## IrRh2Al3 (Cmmm), neutral C interstitial, 24-atom cell, from the pure elements
DFT (r2SCAN) results
remark: doubtful: it includes the strain energy of another functional's geometry
formation energy: 5.23 eV

## CoNi2Si6 (Immm), neutral C interstitial, 36-atom cell, from the pure elements
PET-OMat-S (machine-learned potential) results
formation energy: 3.58 eV

## Zr3HfO8 (No. 25), neutral interstitial Zr, supercell size: 24 atoms, reference: pure elements
PET-OMat-S (machine-learned potential) results
formation energy: 3.14 eV

## MgPbI4 (P-3m1), neutral Pb vacancy, 24-atom cell, from the pure elements
PBE+D3(BJ) results
formation energy: 3.12 eV

## Ge3Si2C (No. 156), neutral antisite Si on the C sublattice, supercell size: 24 atoms, reference: pure elements
DFT (r2SCAN) results
formation energy: -2.39 eV

## calcium dibromide (CaBr2), neutral Br vacancy in a sheet, in the bromine-rich limit, using a cell of 36 atoms
DFT-PBE results
formation energy: 4.08 eV

## Ti2ZrHf2N5 (No. 12), neutral N vacancy (next to 3 Hf, 2 Ti and 1 Zr), supercell size: 30 atoms, reference: pure elements
DFT (r2SCAN) results
remark: doubtful
formation energy: 3.55 eV

## NbHf2N3 (No. 71), neutral N vacancy (site 2 of 2), supercell size: 30 atoms, reference: pure elements
DFT-PBE results
remark: doubtful: it includes the strain energy of another functional's geometry
formation energy: 2.89 eV

## Sb4SeTe5 (No. 2), neutral antisite Se on the Te sublattice (site 1 of 3), supercell size: 30 atoms, reference: pure elements
MACE-MPA-0 (machine-learned potential) results
formation energy: -0.07 eV

## Al3Pt2 (No. 164), neutral antisite Pt on the Al sublattice (11-fold site), Al-rich chemical potentials, 45 atoms per supercell, biaxial ε∥ = -0.8% in (0001)
DFT-PBE results
remark: doubtful: it includes the strain energy of another functional's geometry
formation energy: 3.95 eV

## Al3GaO6 (No. 146), neutral antisite Ga on the Al sublattice (site 2 of 3), supercell size: 40 atoms, reference: pure elements
MACE-MPA-0 (machine-learned potential) results
formation energy: 3.04 eV

## Sn5GeSi4 (No. 8), neutral Si vacancy (next to 3 Ge and 1 Sn), supercell size: 30 atoms, reference: pure elements
PET-OMAD-S (machine-learned potential) results
formation energy: -0.51 eV

## GeSi2C2Sn (No. 156), neutral Ge vacancy, supercell size: 24 atoms, reference: pure elements
PET-OMat-S (machine-learned potential) results
formation energy: 0.87 eV

## AlGaIn2N4 (No. 82), neutral Ga vacancy, supercell size: 32 atoms, reference: pure elements
DFT-PBEsol results
formation energy: 7.73 eV

## Ruddlesden–Popper Nb2SrLi2O7 (No. 63), neutral interstitial H atom, supercell size: 24 atoms, reference: pure elements
DFT-PBE results
formation energy: 0.73 eV

## Si2CGe (P3m1), neutral Si vacancy (site 3 of 6), 36-atom cell, from the pure elements
AM05 results
remark: doubtful: it includes the strain energy of another functional's geometry
formation energy: -1.96 eV